Calculated properties

Zn5MgO6 (P-3m1, No. 164) was studied in GGA-PBEsol, where its lowest optical phonon at the zone centre (negative if imaginary) equals 65.86 cm⁻¹.
Within MACE-MPA-0 (machine-learned potential), CuAg2Mo2 (I4mm, No. 107) (+1.6% axial strain in the [001] direction) is found to have a lowest optical phonon at the zone centre (negative if imaginary) of 68.45 cm⁻¹.
2H-niobium diselenide was studied in GFN1-xTB (tight binding), where its lowest optical phonon at the zone centre (negative if imaginary) equals -32.66 cm⁻¹.
Within GGA-PBEsol, ZrCaN2 (R-3m, No. 166) is found to have a lowest optical phonon at the zone centre (negative if imaginary) of 145.3 cm⁻¹, a mean lattice thermal conductivity at 300 K of 14.16 W/(m K), a lattice thermal conductivity across the c axis at 300 K of 16.27 W/(m K), a lattice thermal conductivity along the c axis at 300 K of 9.943 W/(m K) and a mean lattice thermal conductivity at 300 K with a single isotope of each element of 14.59 W/(m K).
AuGa (P63/mmc) was studied in HSE06, where its lowest optical phonon at the zone centre (negative if imaginary) equals 51.08 cm⁻¹.
Within GGA-PBEsol, Ti4Mo (I4/m) is found to have a lowest optical phonon at the zone centre (negative if imaginary) of 86.70 cm⁻¹.
NaK2I3 (I4/mmm) was studied in GGA-PBEsol, where its lowest optical phonon at the zone centre (negative if imaginary) equals 25.93 cm⁻¹, its mean electronic relative permittivity equals 3.104, its long-wavelength refractive index (mean over directions) equals 1.762 and its birefringence (extraordinary less ordinary index) equals -0.002.
Ga2In3P2Sb3 (R3m, No. 160) was studied in r²SCAN, where its lowest optical phonon at the zone centre (negative if imaginary) equals 29.16 cm⁻¹.
SnAg4Pd (C2/m, No. 12) was studied in MACE-MPA-0 (machine-learned potential), where its lowest optical phonon at the zone centre (negative if imaginary) equals 61.67 cm⁻¹.
AlGa4N4P (R3m, No. 160) was studied in GGA-PBEsol, where its lowest optical phonon at the zone centre (negative if imaginary) equals 63.67 cm⁻¹.
Within PET-OMAD-S (machine-learned potential), fluorite-type platinum dialuminide is found to have a lowest optical phonon at the zone centre (negative if imaginary) of 239.7 cm⁻¹.
Within PET-OMat-S (machine-learned potential), HfScIn (P4/nmm) is found to have a lowest optical phonon at the zone centre (negative if imaginary) of 70.78 cm⁻¹.
Within GGA-PBEsol, CdTaHf (P4/nmm, No. 129) is found to have a lowest optical phonon at the zone centre (negative if imaginary) of 67.78 cm⁻¹, a resistivity from phonons at 300 K (in the basal plane) of 29.79 μΩ cm, a resistivity from phonons at 300 K (along c) of 67.59 μΩ cm, an electron-phonon coupling constant λ of 0.589 and an electrons' mean free path at 300 K of 5.205 nm.
AlHf5N4 (I4/m, No. 87) (external pressure of 6 GPa) was studied in r²SCAN, where its lowest optical phonon at the zone centre (negative if imaginary) equals 74.92 cm⁻¹.
InHg2AgSe2S2 (Cm, No. 8) was studied in PET-MAD-S 1.6 (machine-learned potential), where its lowest optical phonon at the zone centre (negative if imaginary) equals 11.36 cm⁻¹.
Within GGA-PBEsol, Zn2HgS2Te (Imm2, No. 44) is found to have a lowest optical phonon at the zone centre (negative if imaginary) of 27.99 cm⁻¹, a mean lattice thermal conductivity at 300 K of 1.848 W/(m K) and a mean lattice thermal conductivity at 300 K with a single isotope of each element of 1.876 W/(m K).